α′-NaV2O5; GGA-PBEsol; longest V–neighbour distance in the first coordination sphere 1.974 Å
NaMgVO4 in Cmcm, +1% uniaxial strain along [001]; GGA-PBEsol; longest V–neighbour distance in the first coordination sphere 1.750 Å; mean lateral strain ε_lat -0.232 %
VNbO4 in Cmmm, (010) plane strained biaxially by +2%; GGA-PBEsol; longest V–neighbour distance in the first coordination sphere 2.003 Å; ε⊥ (normal to the (010) plane) -0.918 %
WVO4 in P2/m, -0.75% uniaxial strain along [001]; GGA-PBE; longest V–neighbour distance in the first coordination sphere 1.996 Å; mean lateral strain ε_lat 0.263 %
Ta3VO10 in Pm, P = 10 GPa; GGA-PBEsol; longest V–neighbour distance in the first coordination sphere 2.003 Å; ΔV/V0 -4.432 %
TaNbV2O10 in Pm, (100) plane strained biaxially by +1%; GGA-PBE; longest V–neighbour distance in the first coordination sphere 1.987 Å; ε⊥ (normal to the (100) plane) -0.270 %
VTi3Si4 in Pmmm; GGA-PBEsol; longest V–neighbour distance in the first coordination sphere 2.793 Å
InVSe4 in Pmn21, (001) plane strained biaxially by -0.8%; PBE+D3(BJ); longest V–neighbour distance in the first coordination sphere 2.553 Å; ε⊥ (normal to the (001) plane) 0.723 %